Calculated properties

At the DFT-r2SCAN level, CaGeN2 (P212121) shows an E_f of -0.79 eV/atom.

According to r²SCAN+rVV10, the (10-10) surface of Ba3MgTe2S3 (P63/m) has a workfunction of 3.62 eV.

According to DFT-r2SCAN, TiOs3B8 (P63/mmc) has a net magnetic moment μ of 0.00 μ_B/atom.

At the DFT-r2SCAN level, ordered inverse spinel Mg₂SnO₄ (P4₁22, #91) shows a K0 of 147 GPa.

At the DFT-r2SCAN level, Li₃Pd (Fm3̄m, #225) shows a width of the hyperbolic energy window of 0.00 eV, a chroma in the L*a*b* color space of 8, a CIELAB L* of 85, an a* of 1, a b* of 8 and a lowest of the three principal plasma energies of 5.79 eV.

At the r²SCAN+rVV10 level, LiAgGaAlO4 (Pc) shows a calculated bandgap of 1.49 eV.

According to DFT-r2SCAN, GaSiP₂ON₅ (P1, #1) has a net magnetic moment μ of 0.00 μ_B/atom.

According to DFT-r2SCAN, PdCuGe (112̄1) (P6̄2m, #189) has a surface energy of 0.84 J m⁻².